Formula & Space group & System & Theory & Remark & Result \\
\hline
bare monoclinic HfO2(-111) & - & F atom (in C2F3O2; bonded to C; one of 3 alike) of reacted CF3COOH (split into C2F3O2 (on Hf) and H (on O)), coverage 0.76 per nm² & PBEsol ΔSCF on r2SCAN+rVV10 geometries & not checked against measurements; other products may be lower & F 1s XPS chemical shift referenced to the F atom bonded to C in the free CF$_3$COOH molecule -1.38 eV \\
monoclinic ZrO2 & P21/c & F on O's site next to Mg on Zr's site, charge -1, on the O site with 3 Zr at 2.05 to 2.16 Å, atom: F with 1 Mg at 2.17 Å, 2 Zr at 2.17 to 2.26 Å and 4 O at 2.57 to 2.78 Å, part of the defect & HSE06 ΔSCF on r2SCAN geometries & such values missed their lab check, which had only other elements & F 1s core-level binding energy shift relative to substitutional F on the O site in charge state +1 -0.98 eV \\
clean (100) facet of the cubic polymorph of TaN (distorted structure) & - & F atom (bonded to C; one of 3 alike) of intact adsorbed CF3COOH, surface concentration Γ = 0.65 nm⁻² & PBEsol ΔSCF on r2SCAN+rVV10 geometries & not checked against measurements; the thin slab distorts; the surface is metastable, as it has a lower form; the slab is probably too thin, so it may be 0.4 eV off & ΔBE(F 1s) vs. F bonded to C in CF$_3$COOH(g) (adsorbate-free surface work function Φ added) -3.10 eV \\
clean MgO(100) & - & F atom (bonded to Cl, and to Mg of the surface; one of 2 alike) of intact adsorbed ClF3, surface concentration Γ = 0.71 nm⁻² & r2SCAN ΔSCF on r2SCAN+rVV10 geometries & not checked against measurements; at best metastable, as a reacted form is lower; less sure, as electrons probably drifted into a level that the hole pulls down & core-level F 1s binding-energy shift relative to F bonded to Cl in gaseous ClF$_3$, F-Cl 1.71 Å -3.33 eV; final-state (screening) part of the F 1s shift (relative to F bonded to Cl in gaseous ClF3, F-Cl 1.71 Å) -2.00 eV \\
bare α-Al2O3(0001) & - & F atom (bonded to Al of the surface; F-surface Al 1.66 Å) of the adsorbed product of the step WF5* → WF4* + F* (earlier: WF6 dissociates at its bond to F), coverage 0.73 per nm² & r2SCAN ΔSCF on r2SCAN+rVV10 geometries & not checked against measurements; the product may have lower forms & F 1s XPS chemical shift referenced to the F atom bonded to W in the free WF$_6$ molecule -4.89 eV; initial-state contribution to the F 1s core-level shift relative to F bonded to W in gas-phase WF$_6$ -5.06 eV; final-state component ΔE$_{final}$ of the F 1s shift from F bonded to W in WF$_6$ gas 0.17 eV \\
H-terminated 4H-SiC(0001) (one H per surface Si) & - & F atom (bonded to Si of the surface; accepting an H bond from F) of reacted F2 (split into F (on Si) and HF (with H from the slab, with no bond to the surface)), surface concentration Γ = 1.02 nm⁻² & r2SCAN ΔSCF on r2SCAN+rVV10 geometries & not checked against measurements; other products may be lower & F 1s core-electron binding energy shift (ΔCEBE) relative to F bound to F in an isolated F$_2$ molecule -5.32 eV; ΔBE_initial(F 1s) vs F bonded to F in gas-phase F$_2$ -2.52 eV; ΔBE_final-state(F 1s) relative to F bonded to F in F$_2$(g) -2.80 eV \\
zinc-blende SiGe & - & ($\mathrm{Sb_{Si}}$–$\mathrm{F_{i}}$) defect complex, an ordered alloy, charge 0, atom: F with 1 Si at 1.85 Å, part of the defect & PBEsol ΔSCF on r2SCAN geometries & such values missed their lab check, which had only other elements; one k-point can split like atoms by about 0.3 eV & F 1s core-level shift with respect to the fluorine interstitial in the -1 charge state 0.33 eV \\
amorphous SiO2 with 4.1 OH per nm² & - & F atom (in a molecule with no bond to the surface; bonded to C; one of 6 alike) of intact adsorbed hexafluoroacetylacetone (enol), coverage 0.69 per nm² & HSE06 ΔSCF on r2SCAN+rVV10 geometries & not checked against measurements; one small patch, and a learned potential made the glass; the surface is metastable, as it has a lower form & ΔE$_B$(F 1s) vs. F bonded to C in gas-phase Hhfac, mean of 6 alike atoms -0.56 eV \\